one Sc atom on free-standing pristine monolayer 1T-PtS2 was studied in r²SCAN+rVV10 (remark: not checked against measurements), where its ΔE‡ for passage through the sheet from the most stable site equals 2.21 eV.